Calculated properties

Q: What does rev-vdW-DF2 give for an ordered monolayer of the alcohol C18H38O (R-OH → RO* + ½ H2, R = octadecyl) on bare RuAl(110) (3.99 molecules per nm², 1 per cell) (remark: this kind of calculation missed its lab check; r2SCAN+rVV10's magnetism here may be an artefact; such changes were mostly too negative)?
A: The ΔΦ is -1.92 eV.

Q: What does r²SCAN+rVV10 on rev-vdW-DF2 geometries give for an ordered monolayer of the alkyne C6H10 (R-C≡CH → RCC* + ½ H2, R = butyl) on bare Ir(111) surface (3.93 × 10¹⁴ molecules/cm², 1 per cell) (remark: this kind of calculation missed its lab check; such changes were mostly too negative)?
A: The ΔΦ is -1.89 eV.

Q: What does rev-vdW-DF2 give for an ordered monolayer of the sulfonic acid C6H6O3S (R-SO3H → RSO3* + H*, R = phenyl, H* on a surface anion) on bare RuO2(110) (5.1 molecules per nm², 2 per cell) (remark: this kind of calculation missed its lab check; r2SCAN+rVV10's magnetism here may be an artefact; such changes were mostly too negative; not every molecule is bonded to the surface; without spin, though the layer may be magnetic)?
A: The ΔΦ is 0.73 eV.

Q: What does BEEF-vdW on rev-vdW-DF2 geometries give for an ordered monolayer of the phosphonic acid C7H9O3P (R-PO(OH)2 → RPO3H* + ½ H2, R = benzyl) on bare Pt(111) surface (3.75 × 10¹⁴ molecules/cm², 1 per cell) (remark: this kind of calculation missed its lab check; such changes were mostly too negative; includes a rearrangement of the surface)?
A: The ΔΦ is -1.79 eV.

Q: What does optB88-vdW on rev-vdW-DF2 geometries give for an ordered monolayer of the carboxylic acid C12H24O3 (R-COOH → RCOO* + H*, R = 11-hydroxyundecyl, H* on a surface anion) on bare (101̄0) surface of GaN (2.43 × 10¹⁴ molecules/cm², 2 per cell) (remark: this kind of calculation missed its lab check; such changes were mostly too negative)?
A: The ΔΦ (vacuum level shift, no band bending) is -1.39 eV.

Task: estimate the optB88-vdW on rev-vdW-DF2 geometries result for an ordered monolayer of the phosphonic acid C7H9O3P (R-PO(OH)2 → RPO3H* + ½ H2, R = benzyl) on bare Co(0001) surface (4.76 × 10¹⁴ molecules/cm², 2 per cell) (remark: this kind of calculation missed its lab check; such changes were mostly too negative; noisy by about 0.05 eV).
Answer: ΔΦ -1.47 eV

Task: estimate the rev-vdW-DF2 result for an ordered monolayer of the phosphonic acid C6H7O3P (R-PO(OH)2 → RPO3H* + ½ H2, R = phenyl) on bare Ag(111) surface (3.47 × 10¹⁴ molecules/cm², 1 per cell) (remark: this kind of calculation missed its lab check; such changes were mostly too negative).
Answer: ΔΦ -0.72 eV

Q: What does BEEF-vdW on rev-vdW-DF2 geometries give for an ordered monolayer of the carboxylic acid C11H5F17O2 (R-COOH → RCOO* + H*, R = 1H,1H,2H,2H-perfluorodecyl, H* on a surface anion) on bare hexagonal La2O3(0001) (2.99 molecules per nm², 2 per cell) (remark: this kind of calculation missed its lab check; such changes were mostly too negative; includes a rearrangement of the surface)?
A: The ΔΦ (vacuum level shift, no band bending) is 0.06 eV.